Computed values

substitutional Mo at the Nb site 1.2 Å below the Si-terminated NbSi$_{2}$(10$\bar{1}$2) surface by rev-vdW-DF2 => distance from the molybdenum atom to its nearest niobium neighbor 3.10 Å